elementary step cyclo[CCHCHCHCH]* + O* -> cyclo[CCCHCHCH]* + OH* on the Ru(10-11) surface
functional: rev-vdW-DF2
remark: not checked against measurements
reaction energy (each species adsorbed separately): 0.49 eV